Task: estimate the DFT-r2SCAN result for the (100) face of ZrIr2In (space group I4/mmm) (8.6 Å thick film).
Answer: mean distance to the nearest neighbour 2.731 Å, distance between the film's outermost nuclei 7.306 Å and shortest distance between two atoms 2.624 Å

Q: What does DFT-HSE06 give for the (010) surface of CsK2CdF5 (space group Immm) (9.6 Å film)?
A: The mean distance to the nearest neighbour is 2.390 Å, the distance between the film's outermost nuclei is 8.918 Å and the shortest distance between two atoms is 2.202 Å.

Q: What does DFT-r2SCAN give for the (100) surface of BaPtNiAl5 (space group Imm2) (10.3 Å film)?
A: The mean distance to the nearest neighbour is 2.538 Å, the distance between the film's outermost nuclei is 8.778 Å and the shortest distance between two atoms is 2.243 Å.

Task: estimate the DFT-r2SCAN result for the (010) face of IrCo5Al6 (space group Cmmm) (6.1 Å thick film).
Answer: mean distance to the nearest neighbour 2.438 Å, distance between the film's outermost nuclei 4.244 Å and shortest distance between two atoms 2.384 Å

Q: What does DFT-r2SCAN give for the (110) surface of TiIrCoSi (space group F-43m) (10.4 Å film) (remark: not the ground state)?
A: The mean distance to the nearest neighbour is 2.497 Å, the distance between the film's outermost nuclei is 8.584 Å and the shortest distance between two atoms is 2.412 Å.

Q: What does r2SCAN+D3(BJ) give for a two-dimensional (2D) nanosheet of WMoSSe3 (space group P2_1/m) (1 monolayer)?
A: The mean distance to the nearest neighbour is 2.464 Å, the height between the outermost atoms is 3.376 Å, the lattice constant a is 3.272 Å and the lattice constant b is 5.662 Å.

Task: estimate the DFT-r2SCAN result for ZrTi2Ir (space group Ama2) (remark: doubtful).
Answer: mean distance to the nearest neighbour 2.623 Å, lattice constant a 5.112 Å, lattice constant b 7.288 Å and lattice constant c 7.306 Å

Q: What does DFT-r2SCAN give for the (110) face of CuZnBi (space group F-43m) (10.9 Å thick film)?
A: The mean distance to the nearest neighbour is 2.589 Å, the distance between the film's outermost nuclei is 9.579 Å and the shortest distance between two atoms is 2.439 Å.

Task: estimate the DFT-r2SCAN result for the (10-10) surface of La2PtAs2 (space group P63/mmc) (11.3 Å film).
Answer: mean distance to the nearest neighbour 2.825 Å, distance between the film's outermost nuclei 9.824 Å and shortest distance between two atoms 2.415 Å

Q: What does DFT-r2SCAN give for the (10-10) face of La3CSb (space group P6_3/mmc) (12.1 Å thick film)?
A: The mean distance to the nearest neighbour is 2.735 Å, the distance between the film's outermost nuclei is 10.21 Å and the shortest distance between two atoms is 2.507 Å.

Task: estimate the DFT-HSE06 result for the (010) surface of AgCoF4 (space group Cmmm) (10.9 Å film) (remark: not the ground state).
Answer: mean distance to the nearest neighbour 1.986 Å, distance between the film's outermost nuclei 10.03 Å and shortest distance between two atoms 1.812 Å

Q: What does DFT-r2SCAN give for the (001) face of Au5Ag2 (space group C2/c) (7.5 Å thick film)?
A: The mean distance to the nearest neighbour is 2.786 Å, the distance between the film's outermost nuclei is 6.489 Å and the shortest distance between two atoms is 2.756 Å.